Calculated properties

Calculations on Zr5Zn3 (P4/mmm) with DFT-r2SCAN yield an elastic modulus c11 of 150 GPa, an elastic modulus c12 of 76.8 GPa, an elastic modulus c13 of 93.8 GPa, an elastic modulus c33 of 123 GPa, an elastic modulus c44 of 78.1 GPa and an elastic modulus c66 of 43.1 GPa.

With DFT-r2SCAN, we obtain for ZrN (P63/mmc) an elastic modulus c11 of 503 GPa, an elastic modulus c12 of 148 GPa, an elastic modulus c13 of 121 GPa, an elastic modulus c33 of 548 GPa and an elastic modulus c44 of 116 GPa.